Simulation summary

r2SCAN predicts that SrPd4Zn8 intermetallic in I4/mmm, tetragonal has a permittivity at 633 nm (ε1) of -12 and a permittivity at 633 nm (ε2) of 9.2.

r2SCAN gives Y3Ag2Ga4 intermetallic in C2/m, monoclinic a permittivity at 633 nm (ε1) of -3.1 and a permittivity at 633 nm (ε2) of 17.

r²SCAN+rVV10 predicts that half-Heusler YPtBi has a permittivity at 633 nm (ε1) of 17 and a permittivity at 633 nm (ε2) of 20.

r²SCAN+rVV10 predicts that BaSb2As in C2/m, monoclinic has a permittivity at 633 nm (ε1) of 13 and a permittivity at 633 nm (ε2) of 13.